When the transition state of the gas-phase reaction Ru(chd)(CO)2 + B(OH)(OSiH3)2 → RuH(OB(OSiH3)2)(chd)(CO)2 (singlet path; second reactant: a molecular model of boron's hydroxyl; surface modeled: silica; chd: 1,3-cyclohexadiene) is calculated with ωB97X-D3(BJ), the breaking H–O bond length is 1.45 angstrom, the MBO of the breaking H–O bond is 0.22, the r_Ru–H (forming bond) is 1.61 angstrom, the Ru–H Mayer bond order (forming bond) is 0.60, the r_Ru–O (forming bond) is 2.18 angstrom and the Ru–O Mayer bond order (forming bond) is 0.34.

When the reaction O-H* + Hf(MeCp)2Me(OMe) → O-Hf(MeCp)2(OMe)* + CH4 (Hf(MeCp)2Me(OMe) = methoxo(methyl)bis(methylcyclopentadienyl)hafnium) at a full inhibitor layer of acetic acid (bound by AcOH + OH* → C2H3O2* + H2O; 6.7 per nm²), less one molecule per cell, on a-HfO2 (6.7 OH/nm²) (1.19 nm² supercell) is calculated with ωB97M-V//r²SCAN+rVV10 (remark: not checked against measurements; a surface atom is drawn up, over an unknown barrier; one patch of a glass that a learned potential made), the reaction energy to the adsorbed products, relative to the separated reactants is -1.62 eV and the ΔE_rxn (separated reactants → separated products) is -1.41 eV.

When Ta3Ge [I-4] (r²SCAN geometry) is calculated with LAK, the ρ₀λ product along a (constant mean free path approximation) is 31.4 ×10⁻¹⁶ Ω m², the ρ₀λ product along c (constant mean free path approximation) is 39.2 ×10⁻¹⁶ Ω m² and the ρ0λ from the directionally averaged conductivity in the constant-mean-free-path approximation is 33.6 ×10⁻¹⁶ Ω m².

We ran ωB97X-D3(BJ) on the transition state of the gas-phase oxidative addition Rh(acac) + CH3OH → RhH(CH3O)(acac) (triplet path; acac: acetylacetonate) and found that its unsigned imaginary frequency νi is 1275 cm^-1, its total Hirshfeld charge of the reactant 1 fragment is 0.11 e and its net unpaired spin population on the atoms from the first reactant is 1.81.

When a vacancy on an O site in a stack of m-HfO2(001) with TaC(001) electrodes on both sides (N = 7.5×10¹³ cm⁻², 2.1 Å from the electrode's outermost plane at interface 1, site with 2 Hf and 1 Ta bonds) is calculated with r2SCAN (remark: one site in one model; includes another atom's leaving its site; only its sign was checked against measurements), the ΔΦB,n (> 0 when the effective work function increases) is -0.02 eV.

When the reaction O-H* + Ru(tmm)(CO)3 → O-Ru(CO)3(tmm·H)* (Ru(tmm)(CO)3 = tricarbonyl(trimethylenemethane)ruthenium) at a full inhibitor layer of butylphosphonic acid (bound by BuPO3H2 + OH* → PC4H10O3* + H2O; 5.4 per nm²), less one molecule per cell, on a-Al2O3 (7.2 OH/nm²) (A = 1.11 nm², P = 10 Pa) is calculated with transition-state theory on optB88-vdW//r²SCAN+rVV10 (remark: not checked against measurements; from a constrained structure, not a true saddle; one patch of a glass that a learned potential made; the final products' energy is unknown; the reference layer relaxed to a lower form; the slab has a lower form; with estimated vibrations), the log10 of the site-normalized net reaction rate in s⁻¹ at 150 °C, with competing channels neglected is -83.4, the log10 of the site-normalized net reaction rate in s⁻¹ at 250 °C, with competing channels neglected is -67.8 and the log10 of the site-normalized net reaction rate in s⁻¹ at 350 °C, with competing channels neglected is -57.2.

When antisite Zn on the In sublattice in InGaZnO4 [P2/m] (cation-ordered model, 6-fold O-coordinated In site, mean neighbour distance 2.19 Å, spin moment 2 μB at charge +1 and 1 μB at charge 0) is calculated with HSE06 (remark: such barriers missed their lab check, and real ones can be far lower), the ΔEb for electron capture, q = +1 (classical, from potential energy curves along the configuration coordinate) is 1.66 eV and the classical barrier to hole trapping by the defect in charge state 0, from configuration-coordinate curves is 0.08 eV.

When one CH4 molecule in amorphous SiO2 (at one cell's bottleneck, in a ring of 9 Si and 9 O atoms, centred 2.05 Å from the nearest atom of the undisturbed glass, closest contact H to O 1.96 Å, at the transition state) is calculated with r²SCAN+rVV10 (remark: a learned potential made the glass), the net charge of the molecule from Bader analysis is 0.01 e, the maximum intramolecular bond length d_max is 1.085 angstrom, the maximum displacement magnitude among the glass matrix atoms is 0.64 angstrom and the strain energy E_strain of the host glass is 0.84 eV.

We ran r²SCAN+rVV10 on one In atom on free-standing monolayer h-BN with a 21.8° tilt boundary of pentagons and heptagons, with N-N bonds (at the transition state for passing through) and found that its height above the mid-plane of the sheet is 0.11 angstrom, its In Bader charge is 1.63 e, its In magnetic moment (Hirshfeld) is 0.04 μ_B, its net spin moment is 1 μ_B, its closest In–N distance is 1.97 angstrom and its closest In–B distance is 2.39 angstrom.

When Mg on Zr's site in monoclinic ZrO2 [P21/c] (charge 0) is calculated with r2SCAN (remark: such values missed their lab check), the initial-state O 1s core-level binding energy shift relative to the pristine crystal for an atom 2.0 Å from the defect center is -0.43 eV, the O 1s BE shift vs. the defect-free crystal in the initial-state approximation (single atom 2.1 Å from the defect centre, 3rd highest in value of 3 environments at this distance) is -0.42 eV, the O 1s BE shift vs. defect-free bulk in the initial-state approximation (single atom 2.1 Å from the defect centre, 2nd highest in value of 3 environments at this distance) is -0.27 eV, the oxygen 1s initial-state core-level shift (CLS) in binding energy with respect to the pristine crystal, for the one atom with the highest value among 3 inequivalent types 2.1 Å from the center of the defect is 1.89 eV, the initial-state O 1s core-level binding-energy shift relative to the perfect crystal (single atom 2.3 Å from the defect center, lower value of the 2 inequivalent sites at that distance) is -0.37 eV and the initial-state ΔEB(O 1s) w.r.t. perfect crystal (one atom at r = 2.3 Å from defect center, higher-valued of 2 site types at this r) is 2.25 eV.

We ran PBEsol on t-HfO2:Nd (P42/nmc) with 6.25% Nd on the cation sublattice and 1.56% charge-compensating V_O on the O sublattice (zero external stress, random alloy modelled by one Hf30Nd2O63 SQS) (remark: not checked against measurements; the tetragonal cell is distorted, and is tetragonal only on average) and found that its average high-frequency dielectric constant ε∞ is 5.12.

When the reaction CoCp2 → C10H9Co* + H* (by C-H scission; CoCp2 = bis(cyclopentadienyl)cobalt) on clean (0001) facet of Co (A = 0.84 nm², P = 10 Pa) is calculated with transition-state theory on r²SCAN+rVV10 (remark: this method missed its lab check on sticking probabilities; crowded by its periodic images; the adsorbed molecule has a nearly broken bond; with estimated vibrations), the base-10 logarithm of the Arrhenius A factor for reaction from the adsorbed precursor state in s⁻¹ at 250 °C is 12.9 and the log10 of the first-order rate constant for reaction of the adsorbed species, in s⁻¹, at 250 °C is 4.3.

When an O atom (bonded to 2 In and 2 Zn; 2.59 Å from the defect) at interstitial H (charge -1; as H on metal; nearest metals Zn at 1.6 Å, Zn at 2.0 Å, Ga at 2.5 Å, In at 3.2 Å and In at 3.2 Å) in amorphous 4:2:3 indium-gallium-zinc oxide is calculated with HSE06 on r²SCAN geometries (remark: such values missed their lab check; a learned potential made the glass; usually not the lowest form at this charge; the sign means little, as η is near 1), the nuclear quadrupole coupling constant C_Q of ¹⁷O is 1.84 MHz.

We ran ωB97M-V//ωB97X-D3(BJ) on the gas-phase dissociative electron attachment e⁻ + GaF3(OMe2) → GaF2(OMe2)⁻ (as loosely held pieces) + F (remark: not checked against measurements) and found that its reaction threshold energy from thermochemistry at 0 K is 3.10 eV.

When Cu on Hf's site in HfZrO4 [Pc] (polar orthorhombic phase, Hf and Zr in alternate (001) planes, charge +1, spin 2, about C1 symmetry, nucleus: Cu with 6 O at 1.94 to 2.22 Å, part of the defect and with the most spin) is calculated with DD-PBE0 on HSE06 geometries (remark: this charge is never the stable one; a lower, rearranged state exists), the site spin magnetisation (Voronoi-cell integration) is 0.994 electrons.

We ran LDA on a 5-layer stack of BN in Ab Bc Ab Ca Ac stacking (sites lettered from the bottom, anions in capitals) (remark: not checked against measurements) and found that its V_2 − V_1 (mean electrostatic potential at each layer's atoms, layers numbered from the bottom) is 157.6 mV, its V_3 − V_2 (mean electrostatic potential at each layer's atoms, layers numbered from the bottom) is -141.6 mV, its V_4 − V_3 (mean electrostatic potential at each layer's atoms, layers numbered from the bottom) is -145.5 mV and its V_5 − V_4 (mean electrostatic potential at each layer's atoms, layers numbered from the bottom) is -19.6 mV.

We ran optB88-vdW//r²SCAN+rVV10 on the reaction N-H* + Ru(tmm)(CO)3 → N-Ru(CO)3(tmm·H)* (Ru(tmm)(CO)3 = tricarbonyl(trimethylenemethane)ruthenium) at a full inhibitor layer of HCOOH (bound by HCOOH + NH2* → CHO2* + NH3; 4.3 per nm²) on amorphous Si3N4 surface with 4.3 NH2 nm⁻² and 4.3 NH nm⁻² (1.16 nm² supercell) (remark: not checked against measurements; its edge-sharing tetrahedra may be unusually reactive; one patch of a glass that a learned potential made; the slab has a lower form) and found that its reaction energy to the adsorbed products, relative to the separated reactants is -0.37 eV.

We ran r2SCAN on polar orthorhombic (Pca21) HfO2 with Nd on 6.25% of the cation sites and compensating vacancies on 1.56% of the O sites (biaxially strained (+2%) (111) film, one Hf30Nd2O63 special quasi-random supercell, monodomain state, direction 1 the long axis and direction 3 the polar axis, with P measured from fluorite) (remark: not checked against measurements) and found that its piezoelectric modulus d33,f of a laterally clamped film along the surface normal is -1.54 pm/V.

When a Cl atom (in Cl3Hf; bonded to Hf) of the adsorbed product of the step HfCl4 → HfCl3* + Cl* on clean rutile TiO2(110) (θ = 0.87 nm⁻²) is calculated with r²SCAN on r²SCAN+rVV10 geometries (remark: the product may have lower forms), the Q_Bader of Cl (ground state) is -0.59 e, the Bader charge on Cl in the core-hole state, including the charge of the hole is 0.12 e and the change in adsorbate Bader electron population from the ground state to the core-hole state (overestimates electron transfer) is 0.28.

We ran harmonic transition-state theory on rev-vdW-DF2 on the surface reaction CH2C* + O* ⟶ CHC* + OH* on the Rh(211) slab (remark: this method missed its lab check on barriers) and found that its log10 of the forward rate constant in site⁻¹ s⁻¹ at 200 °C and unit coverages is 1.1, its log10 of the forward rate constant in site⁻¹ s⁻¹ at 300 °C and unit coverages is 3.1, its log10 of the forward rate constant in site⁻¹ s⁻¹ at 400 °C and unit coverages is 4.6 and its 300 °C reverse rate constant per site at unit coverages, log10(k/s⁻¹) is -2.1.

We ran r²SCAN+rVV10 on the perovskite compound LaLuO3 ((001)-oriented film under +1% biaxial strain, space group P21/m) (remark: not checked against measurements) and found that its average La–ligand bond length is 2.489 angstrom, its minimum first-shell bond length R_min of La is 2.373 angstrom, its effective coordination number (ECoN) of La is 5.7, its largest lanthanum shift from the ideal position is 0.30 angstrom, its average Lu–ligand bond length is 2.197 angstrom and its minimum first-shell bond length R_min of Lu is 2.167 angstrom.

When N2H4* → 2 NH2* on Br-precovered Mo(110) (6.2 Br/nm²) (surface cell area 1.12 nm²) is calculated with optB88-vdW//rev-vdW-DF2 (remark: the same calculation in rev-vdW-DF2 missed its lab check on clean surfaces' barriers), the Ea from the adsorbed reactant is 0.50 eV, the ETS − E(separately adsorbed products) is 3.10 eV and the transition-state destabilisation relative to the clean surface, both energies referenced to the gas (positive = less stable) is 0.43 eV.

We ran RPBE//rev-vdW-DF2 on the reaction cyclo[C(C(CH2)(CH3))CHCHC(CH3)CHCH]* → cyclo[C(C(CH)(CH3))CHCHC(CH3)CHCH]* + H* on Ru(10-11) (remark: not checked against measurements) and found that its surface reaction energy ΔE, each adsorbate in its own cell is -0.19 eV.

We ran r2SCAN on N at the coincidence interface of Mo(110) with bcc Ta(110) (one solute atom per 0.63 nm², matched at 9:8 surface cells, rotated by 19.5°, Ta strained by 1.1% and 1.1%) (remark: not checked against measurements; an idealized interface, with no sites tried inside the Ta; an atom of the conductor has entered the other material) and found that its bulk-to-free-surface segregation energy of an interstitial solute in molybdenum, onto the Mo fracture surface (negative ⇒ segregation favoured) is -2.48 eV.

When a surface W atom (bonded to 10 W, and to N of the adsorbate; 0.1 Å above the adsorbate-free surface's top heavy atom) beside intact adsorbed SiMe3(NHSiMe3) on bare W(110) (coverage 0.88 per nm²) is calculated with r²SCAN on r²SCAN+rVV10 geometries (remark: at best metastable, as a reacted form is lower), the Q_Bader of W (ground state) is 0.14 e and the Bader charge on W in the core-hole state, including the charge of the hole is -0.44 e.

We ran r²SCAN with semicore states on an In atom (bonded to 5 O at 2.07 to 2.27 Å) in amorphous 10:1:1 indium-gallium-zinc oxide (quenched, defect-free, sample ID 3) (remark: such values missed their lab check, which had only other elements; a learned potential made the glass; the sign means little, as η is near 1) and found that its ¹¹⁵In quadrupole coupling C_Q (eQV_zz/h) is 297 MHz.

When the etch step HCl(g) → Cl (on 1 Ga) + H (on 1 As) (HCl splitting its H-Cl bond, starting over Ga and As) on unpassivated GaAs(110) surface (1.35 nm² surface cell) is calculated with r²SCAN+rVV10, the out-of-plane dipole change per cell at the transition state (relative to the surface before reaction, positive outwards) is -0.12 e Å and the shift in the cell's outward dipole moment in the adsorbed-product state, referenced to the surface before the step is -0.18 e Å.

We ran rev-vdW-DF2 on the decomposition of *CNH to *NH and *C over γ-TiAl(110) with Al termination and found that its transition-state C–N bond length for the bond being broken is 1.94 angstrom, its TS imaginary mode frequency with a frozen slab (absolute value) is 443 cm^-1, its net charge on the adsorbate at the saddle point (Bader partitioning) is -2.91 e and its ΔZPE‡ (forward) is -0.06 eV.

We ran transition-state theory on rev-vdW-DF2//r²SCAN+rVV10 on the reaction triazole → C2H3N3* (with its ring open; triazole = 1,2,4-triazole) on TiN (100), bare (A = 1.16 nm², P = 10 Pa) (remark: this method missed its lab check on sticking probabilities; with estimated vibrations) and found that its log10 of the first-order rate constant for reaction of the adsorbed species, in s⁻¹, at 250 °C is 1.5.

We ran CCSD(T)//ωB97X-D3(BJ) on vapor-phase Hf(OH) splitting into one hafnium atom and OH (remark: not checked against measurements; an atom's spin-orbit lowering may be too small) and found that its 0 K bond dissociation energy is 5.74 eV.

When a complex of the O self-interstitial and the O self-interstitial in beta-Ga2O3 (charge +1, spin 1/2, about C1 symmetry, nucleus: O with 3 Ga at 1.84 to 1.94 Å, 2.69 Å from the atom with the most spin) is calculated with HSE06 (remark: this charge is never the stable one), the isotropic ¹⁷O hyperfine constant A_iso is -2.70 MHz, the anisotropic part b of the ¹⁷O hyperfine interaction (A∥ = a_iso + 2b) is -2.84 MHz, the quadrupolar coupling constant χ of oxygen-17 is 6.22 MHz, the quadrupolar asymmetry parameter ηQ is 0.37, the site spin magnetisation (Voronoi-cell integration) is 0.013 electrons and the l = 1 component of the spin population in the atom's PAW sphere is 0.012 electrons.

We ran PBE0-D3(BJ)//ωB97X-D3(BJ) on the gas-phase dissociative electron attachment e⁻ + SnH3(NHtBu) → SnH3 + NHtBu⁻ (remark: not checked against measurements) and found that its reaction threshold energy from thermochemistry at 0 K is 2.14 eV.